First-principles data

Si4Ge3Sn (space group Cm) by PET-OMAD-S (machine-learned potential) (remark: without LO-TO splitting) => highest optical phonon frequency at Γ 480 cm^-1